Calculated properties

r2SCAN+rVV10 predicts that BaSr3Zr4Se12 [Pm] has an average Bader volume of Ba of 25.8 Å3, an average Bader volume of Sr of 19.2 Å3, an average Bader volume of Zr of 13.5 Å3 and an average Bader volume of Se of 32.1 Å3.

DFT-r2SCAN gives V2Al3 [P4/m] an average Bader volume of V of 14.0 Å3 and an average Bader volume of Al of 14.4 Å3.